HSE06+D3 run on PbGeAs2 (space group I-42d) finished: ΔEf = 0.1 eV/atom